Computed values

[HSE06+D3] Zr2Sn3Se10 [C2/m], sheet, 1 layer: theoretical electronic band gap = 1.35 eV
[GGA-PBEsol] TiPt5 [Cmmm]: theoretical electronic band gap = 0.00 eV
[rev-vdW-DF2] (11-20)-oriented LaPd2Ga surface [R-3m], slab thickness = 13.1 Å: theoretical electronic band gap = 0.00 eV
[GGA-PBEsol] TiSi2-type TiGe2: theoretical electronic band gap = 0.00 eV; vs lab value: band gap 0 eV (metallic, no gap)
[GGA-PBEsol] (11-20)-oriented AuCuGa2O4 surface [P-6m2], slab thickness = 7.5 Å (remark: doubtful: the gap is so narrow that the bands may be crossed or inverted): theoretical electronic band gap = 0.14 eV
[HSEsol] (100)-oriented In2Sn5 surface [Immm], slab thickness = 6.7 Å: theoretical electronic band gap = 0.00 eV
[HSE06] HfTi4C2N3 [I4mm]: theoretical electronic band gap = 0.00 eV
[AM05] ZrTaC [C2/m], (110) surface, 12.1 Å film: theoretical electronic band gap = 0.00 eV
[r2SCAN+SOC] (110)-oriented YScInAl surface [F-43m], slab thickness = 10.0 Å: theoretical electronic band gap = 0.00 eV
[r2SCAN+SOC] (010)-oriented ZrTe2 surface [C2/m], slab thickness = 7.7 Å: theoretical electronic band gap = 0.00 eV
[PBEsol+D3(BJ)] (101)-oriented CuAlSe2 surface [P42/m], slab thickness = 16.7 Å: theoretical electronic band gap = 2.13 eV; vs lab value: bulk CuAlSe2 (chalcopyrite, I-42d): band gap 2.71 eV
[r²SCAN] (11-20)-oriented ordered In0.25Al0.75As0.5Sb0.5 surface [R3m], slab thickness = 4.3 Å: theoretical electronic band gap = 1.89 eV
[HSE03] Zr3ZnO [Cmcm]: theoretical electronic band gap = 0.00 eV
[r²SCAN] InAlPSb [P21/m]: theoretical electronic band gap = 0.00 eV
[v2-sregTM] (11-20)-oriented ScZrPSe surface [R3m], slab thickness = 7.3 Å: theoretical electronic band gap = 0.00 eV
[r²SCAN] (100)-oriented In2TiO3 surface [Pnma], slab thickness = 6.0 Å: theoretical electronic band gap = 1.91 eV
[HISS] (10-10)-oriented LuPtSn surface [P-62m], slab thickness = 6.4 Å: theoretical electronic band gap = 0.00 eV
[HSE06] (100)-oriented CaAu4Cd2 surface [I4/mmm], slab thickness = 10.6 Å: theoretical electronic band gap = 0.00 eV
[HISS] (001)-oriented Na5GaGe2 surface [P21/m], slab thickness = 8.1 Å: theoretical electronic band gap = 0.72 eV
[HSE06] HgBiAs, (11-20) film, about 8 Å thick, with Zn for the outermost Hg: theoretical electronic band gap = 0.44 eV
[HSEsol] Au6AgIn2, (100) film, about 9 Å thick, with Sn for the outermost In: theoretical electronic band gap = 0.00 eV
[r²SCAN] (11-20)-oriented MgPt2Zn2Ga2 surface [R-3m], slab thickness = 10.8 Å: theoretical electronic band gap = 0.00 eV
[HSEsol] V2Ti2O7 [P-1], (010) surface, 5.0 Å film: theoretical electronic band gap = 2.65 eV
[HSE06] RuNi [P3m1], (11-20) surface, 7.9 Å film: theoretical electronic band gap = 0.00 eV
[HSE06] TlHfSe2Cl [P21/m]: theoretical electronic band gap = 1.78 eV
[GGA-PBEsol] (11-20)-oriented Mg2Pb2SnS5 surface [R3m], slab thickness = 3.9 Å: theoretical electronic band gap = 2.35 eV
[vdW-DF-C09] TaAsTe [Immm], (100) surface, 7.1 Å film: theoretical electronic band gap = 0.00 eV
[HSE06] Sc2AlN3 [P21/m]: theoretical electronic band gap = 1.50 eV
[r2SCAN-L] Sr2Cu3O5 [Cmmm]: theoretical electronic band gap = 0.00 eV
[vdW-DF3-opt2] (0001)-oriented IrRh3Cu3 surface [P63/m], slab thickness = 8.6 Å: theoretical electronic band gap = 0.00 eV
[GGA-PBEsol] BiPTe [Pnma]: theoretical electronic band gap = 0.00 eV
[optB88-vdW] A15 Ta3Au [Pm-3n]: theoretical electronic band gap = 0.00 eV; vs lab value: band gap 0 eV (A15, a metal, no gap)